formula; symmetry; case; functional; remark; result
NaInGeO4; Pnma; -; HSE06; -; "calculated Eg (direct) 4.06 eV; calculated fundamental gap including spin–orbit effects 4.06 eV"
rock-salt ScS; Fm-3m; (100) surface; r²SCAN; -; work function 2.73 eV
tetragonal BiOI; P4/nmm; (001) surface; r2SCAN+D4; -; surface energy σ 0.11 J/m2
Ti29N30; P3m1, #156; face: (0 1 15); r²SCAN; -; {0 1 15} Wulff area fraction 25 %
Cu19O10; P2/m; (010) surface; r2SCAN+U+rVV10; -; work function 5.26 eV
Li10Mg9Ta4O24; P1, #1; -; r²SCAN; -; "theoretical density 5.19 g/cc; energy relative to competing phases 1 meV atom⁻¹; E_coh 5.63 eV/atom"
Rb3Er2SbS6; C2/m, #12; -; HSE06; 4f levels left out; calculated electronic band gap 3.09 eV
(As2H4)(H2S)6(As4S4)4; P-1, #2; -; r2SCAN+rVV10; -; "theoretical density 2.90 g/cc; energy relative to competing phases 29 meV atom⁻¹; E_coh 2.99 eV/atom"